Computed values

GeInS [R-3m, rhombohedral] / HSE06 / hole Fermi surface complexity factor (HSE06) 4.9 / smallest principal hole effective mass (HSE06) 0.27 m0 / mh* in the heaviest direction (HSE06) 0.45 m0 / smallest HSE06 direct gap between the top two valence bands near the band edge 0.01 eV / assured HSE06 complexity factor for holes 4.3 / assured hole density-of-states effective mass (HSE06) 0.81 m0
BaCdGa3 [I-4m2], (100) surface / r²SCAN / workfunction 3.50 eV
(001)-oriented Ge2MnPd3 surface [Pnma, orthorhombic] / r²SCAN / surface formation energy 1.35 J/m²
CCd2Th3 [Cmmm, orthorhombic] / r²SCAN / bulk modulus B0 70 GPa
(310)-oriented NNi2W3 surface [P4_132, cubic], spin-paired calculation / r²SCAN / surface formation energy 2.77 J/m²
(0001)-oriented ilmenite sodium bismuthate surface / r²SCAN / surface formation energy 0.33 J/m²
24R-silicon carbide / HSE06 / computed bandgap 2.61 eV; vs experiment: band gap = 2.73 eV (24R, indirect, exciton energy gap (exciton binding energy not added), low temperature, optical absorption and luminescence)
O6PbTi2 [Pbcn, orthorhombic] / r2SCAN, harmonic / r2SCAN-calculated lowest optical vibrational frequency at Γ (minus sign for imaginary modes) 65 cm-1 / highest Γ-point phonon frequency without LO-TO splitting (r2SCAN) 820 cm-1 / lowest phonon frequency at cell-doubling wave vectors from r2SCAN (negative values denote imaginary modes) 38 cm-1 / r2SCAN most negative phonon frequency (0 if no imaginary modes) 0 cm-1 / phonon cutoff frequency from r2SCAN 820 cm-1 / r²SCAN mean phonon frequency 363 cm-1